{"formula": "tetragonal Fe4NiPd15", "sg": "P4/mmm", "xc": "r2SCAN + spin-orbit coupling", "Ni orbital magnetic moment (spin quantization axis along c) [μB]": 0.074, "m_orb(Ni) for M ∥ a [μB]": 0.088}
{"formula": "monoclinic FeO5PbPu", "sg": "C2/c", "xc": "r2SCAN+U", "Fe–O nearest-neighbor distance [Å]": 1.87, "Pu–O nearest-neighbor distance [Å]": 2.11, "Pb–O nearest-neighbor distance [Å]": 2.41}
{"formula": "triclinic C34H24N6O10Zn2", "sg": "P-1", "xc": "r2SCAN+rVV10", "H–O nearest-neighbor distance [Å]": 0.99, "H–C nearest-neighbor distance [Å]": 1.08, "C–O nearest-neighbor distance [Å]": 1.25, "N–C nearest-neighbor distance [Å]": 1.33, "nearest-neighbour spacing d(C–C) [Å]": 1.38, "N–Zn nearest-neighbor distance [Å]": 2.06}
{"formula": "tetragonal zinc telluride (ZnTe)", "sg": "P4_2/mnm", "xc": "r2SCAN+rVV10", "computed direct gap Eg,dir with spin-orbit coupling included [eV]": 1.68, "expt.": "ZnTe (F-43m): band gap 2.3 eV (bulk)"}
{"formula": "AgSbOSe", "sg": "P4/nmm", "xc": "r²SCAN", "ΔE_hull [meV atom⁻¹]": 121, "cohesive energy per atom [eV/atom]": 3.27, "volumetric mass density [g/cm3]": 7.45, "DFT+SOC formation energy [eV/atom]": -0.567}
{"formula": "RbLiWS4", "sg": "P21/m", "xc": "r2SCAN+rVV10", "average Bader charge of Rb [e]": 0.86, "average Bader charge of Li [e]": 0.89, "average Bader charge of W [e]": 1.80, "average Bader charge of S [e]": -0.89}
{"formula": "tetragonal CaPd6U", "sg": "P4/mmm", "xc": "r²SCAN", "Fermi-level density of states [per eV per atom]": 0.32}
{"formula": "triclinic C17H12N2O", "sg": "P-1", "xc": "HSE06", "computed band gap [eV]": 2.78}
{"formula": "monoclinic Co3O13P3Sr", "sg": "P2_1/m", "xc": "r2SCAN+U", "B/G": 2.28, "longitudinal sound velocity [km/s]": 6.18, "shear wave velocity [km/s]": 3.25, "average acoustic velocity [km/s]": 3.63, "Debye temperature (ΘD) [K]": 474, "κL,min [W/mK]": 1.4}
{"formula": "TiTa8W2", "sg": "C2/m", "xc": "r²SCAN", "abs(m_spin) on Ti (SOC) [μB]": 0.39}
{"formula": "tetragonal Cs2I5Tl", "sg": "I4mm", "xc": "r2SCAN+rVV10", "main component Vzz of the EFG tensor at Cs [×10²¹ V/m²]": -1.12, "Cs quadrupolar asymmetry parameter ηQ": 0.87, "Cs quadrupolar coupling constant CQ (absolute value) [MHz]": 0.093, "highest-frequency Cs NQR line [MHz]": 0.018, "main component Vzz of the EFG tensor at Tl [×10²¹ V/m²]": 8.57, "Tl quadrupolar asymmetry parameter ηQ": 0.00}
{"formula": "Ca5Si2N6", "sg": "C2/m", "xc": "r²SCAN", "ΔE(VB1–VB2) [eV]": 0.03}
{"formula": "orthorhombic Cs2Se3V", "sg": "Cmcm", "xc": "r2SCAN+rVV10", "V–Se nearest-neighbor distance [Å]": 2.30, "Cs–Se nearest-neighbor distance [Å]": 3.57}
{"formula": "orthorhombic GaHfZn2Zr", "sg": "Amm2", "xc": "r²SCAN", "Fermi-level density of states [per eV per atom]": 0.40}
{"formula": "monoclinic Au4InSb", "sg": "Cm", "xc": "r²SCAN", "average Bader charge of Au [e]": -0.37, "average Bader charge of In [e]": 0.90, "average Bader charge of Sb [e]": 0.59}
{"formula": "triclinic LaMnO6SrTi", "sg": "P1", "xc": "r2SCAN+U", "stiffness matrix element C24 [GPa]": 14.6, "stiffness matrix element C25 [GPa]": 2.5, "stiffness matrix element C26 [GPa]": 21.2, "stiffness matrix element C34 [GPa]": 2.8, "stiffness matrix element C35 [GPa]": 16.9, "stiffness matrix element C36 [GPa]": -2.1}
{"formula": "monoclinic AuGa4Pt2", "sg": "C2/m", "xc": "r²SCAN", "ε2^inter(3 eV)": 15, "ε2^inter(5 eV)": 6.2}
{"formula": "orthorhombic LaSiSn", "sg": "Cmcm", "xc": "r²SCAN", "average Bader volume of La [Å^3]": 23.9, "average Bader volume of Sn [Å^3]": 31.4, "average Bader volume of Si [Å^3]": 25.6}
{"formula": "monoclinic C17H17NO4Zn", "sg": "C2", "xc": "r2SCAN+rVV10", "pressure coefficient of the band gap dE_g/dP [meV/GPa]": -153, "computed dE_g/d ln V [eV]": 1.78, "computed direct band gap deformation potential ∂Eg,dir/∂ln V [eV]": 1.77, "bulk modulus of elasticity [GPa]": 11.7}
{"formula": "CuZn(OH)3Cl", "sg": "P21/m", "xc": "r2SCAN+U+rVV10", "net magnetic moment μ [Bohr magnetons per atom]": 0.00}
{"formula": "tetragonal Ag2Pd9Sb", "sg": "P4/mmm", "xc": "r²SCAN", "Fermi-level density of states g(EF) in the presence of SOC [per eV per atom]": 0.69}
{"formula": "hexagonal Ga3GePdRhSc3", "sg": "P-6", "xc": "r²SCAN", "Ga quadrupolar coupling constant CQ (absolute value) [MHz]": 28.0, "highest-frequency Ga NQR line [MHz]": 14.0, "main component Vzz of the EFG tensor at Ge [×10²¹ V/m²]": -9.22, "Ge quadrupolar asymmetry parameter ηQ": 0.00, "Ge quadrupolar coupling constant CQ (absolute value) [MHz]": 43.7, "highest-frequency Ge NQR line [MHz]": 7.28}
{"formula": "LaInSn2Cl8", "sg": "P-1", "xc": "r2SCAN+rVV10", "main component Vzz of the EFG tensor at La [×10²¹ V/m²]": -6.43, "La quadrupolar asymmetry parameter ηQ": 0.08, "La quadrupolar coupling constant CQ (absolute value) [MHz]": 32.0, "highest-frequency La NQR line [MHz]": 6.86, "main component Vzz of the EFG tensor at In [×10²¹ V/m²]": -3.54, "In quadrupolar asymmetry parameter ηQ": 0.27}
{"formula": "Ru2TaGe", "sg": "I4/mmm", "xc": "r²SCAN", "Ru–Ge nearest-neighbor distance [Å]": 2.68, "Ru–Ta nearest-neighbor distance [Å]": 2.68}